| Crystal | Symmetry | Case | Method | Remark | Voronoi spin population of the atom [electrons] |
|---|---|---|---|---|---|
| quartz (silica) | P3221, #154 | P-for-O substitution (P(O)), charge +1, spin 1, about C1 symmetry, nucleus: Si with 3 O at 1.58 to 1.60 Å and 1 P at 2.21 Å, 2.21 Å from the atom with the most spin | DD-PBE0 on HSE06 geometries | the ground state is unsure | 0.049 |